crystal	case	theory	E_mix (reference: In5GaSe6 and In5GaTe6 sheets of the same type) [meV atom⁻¹]
In5GaTe5Se	sheet	SevenNet-0 (machine-learned potential)	10.24